methylated a-SiO<sub>2</sub> representing SiOCH, with surface densities of 2.8 nm⁻² for Si-CH<sub>3</sub> and 1.4 nm⁻² for OH, reaction O-H* + HfCp2Cl2 → O-Hf(C5H5)2Cl* + HCl (HfCp2Cl2 = dichlorobis(cyclopentadienyl)hafnium), simulation cell cross-section 1.45 nm²
functional: HSE06-D3(BJ)//r²SCAN+rVV10
remark: r2SCAN+rVV10 missed its lab check on barriers; one patch of a glass that a learned potential made; the slab may have a lower form
activation barrier (from the adsorbed state): 0.69 eV
transition-state energy (relative to the separated reactants): -0.36 eV

Si(111), with one H on each top Si atom, etch step (*Si)SiH2F + HCl(g) → *SiH + SiH2ClF(g) (HCl breaking the last Si-Si back bond), 1.15 nm² cell
functional: HSE06-D3(BJ)//r²SCAN+rVV10
remark: r2SCAN+rVV10 missed its lab check on barriers
activation barrier (from the adsorbed state): 1.34 eV
transition-state energy (relative to the separated reactants): 1.09 eV
reverse barrier (from the adsorbed products): 1.97 eV